Computed values

Calculations on a nanosheet of monoclinic CaBiBS₄ (C2/m) (2-layer stack) with r2SCAN+D3(BJ) yield a cleavage energy of 0.40 J/m². Calculations on a nanosheet of monoclinic HfZrSeTe₃ (Cm) (2-layer stack) with r2SCAN+D3(BJ) yield a cleavage energy of 0.36 J/m². With HSE06+D3, we obtain for a nanosheet of tetragonal LiO₂Cl (P4₂/ncm) (1 layer thick) a cleavage energy of 0.24 J/m². Calculations on a nanosheet of rhombohedral InGaSTe (R3m) (1 layer thick) with rVV10 yield a cleavage energy of 0.34 J/m². Calculations on a nanosheet of monoclinic Mo₃VSe₇Te (Cm) (2-layer stack) with r2SCAN+D3(BJ)-ATM yield a cleavage energy of 0.36 J/m². With r2SCAN+D3(BJ), we obtain for a nanosheet of monoclinic CdZn₂Se₃ (P2₁/m) (2-layer stack) a cleavage energy of 0.39 J/m². With HSE06+D3, we obtain for a nanosheet of trigonal TeP₂O₆F₂ (P3̄) (1 layer thick) a cleavage energy of 0.16 J/m². With r2SCAN+D3(BJ), we obtain for a sheet of TiSn2TaS8 (P2/m) (2 layers) a cleavage energy of 0.35 J/m². Calculations on a nanosheet of monoclinic NpSeO₅ (P2₁/m) (2-layer stack) with r2SCAN+D3(BJ) (remark: doubtful) yield a cleavage energy of 0.45 J/m². With r2SCAN+D3(BJ), we obtain for a nanosheet of monoclinic TiS₂ (C2/m) (3-layer stack) a cleavage energy of 0.43 J/m². With PET-MAD-S 1.6+D3(BJ) (machine-learned potential), we obtain for a sheet of Te2As2Se (R-3m) (1 layer) a cleavage energy of 0.37 J/m². With rVV10, we obtain for a sheet of GeSe (R-3m) (2 layers) a cleavage energy of 0.37 J/m².